At the DFT-r2SCAN level, V$_{5}$Cr$_{4}$Fe (P4/mmm) shows a spin wave stiffness of 2350 meV Å² and an exchange stiffness of 19 pJ/m.

According to r2SCAN+U, Eu3Pt7B2 (R-3m) has a spin wave stiffness of 30 meV Å² and an exchange stiffness of 1.2 pJ/m.

At the DFT-r2SCAN level, TiFeAl (Cmcm) shows a spin wave stiffness of 659 meV Å² and an exchange stiffness of 8.2 pJ/m.

According to DFT-r2SCAN, Ti2Mn2Sn (Cmmm) has a spin wave stiffness of 1000 meV Å² and an exchange stiffness of 19 pJ/m.

At the DFT-r2SCAN level, Ba$_{2}$RuNbO$_{6}$ (Fm$\bar{3}$m) shows a spin wave stiffness of 1060 meV Å² and an exchange stiffness of 3.2 pJ/m.

According to DFT-r2SCAN, V2Ru3Ge (Cmmm) has a spin wave stiffness of 1120 meV Å² and an exchange stiffness of 3.9 pJ/m.

At the DFT-r2SCAN level, Ra$_{2}$ScIrO$_{6}$ (Fm$\bar{3}$m) shows a spin wave stiffness of 399 meV Å² and an exchange stiffness of 2.3 pJ/m.

According to DFT-r2SCAN, Hf2Co3Zn2 (C2/m) has a spin wave stiffness of 475 meV Å² and an exchange stiffness of 5.9 pJ/m.

At the DFT-r2SCAN level, YNi4Rh (Cmmm) shows a spin wave stiffness of 328 meV Å² and an exchange stiffness of 3.4 pJ/m.

At the DFT-r2SCAN level, CsPd$_{2}$F$_{6}$ (Fd$\bar{3}$m) shows a spin wave stiffness of 103 meV Å² and an exchange stiffness of 0.79 pJ/m.

At the DFT-r2SCAN level, Ti3Ni2IrAl3 (P-62m) shows a spin wave stiffness of 186 meV Å² and an exchange stiffness of 1.0 pJ/m.

At the DFT-r2SCAN level, Ba$_{3}$Ta$_{2}$MoO$_{9}$ (P$\bar{3}$m1) shows a spin wave stiffness of 1060 meV Å² and an exchange stiffness of 4.1 pJ/m.